Simulation summary

MoNbS$_2$Se$_2$ (space group P$\bar{6}$m2, No. 187) | r2SCAN+D3(BJ) (remark: doubtful) | mean density of states in a window of roughly ±0.4 eV centred on E$_F$ 0.411 states/eV per atom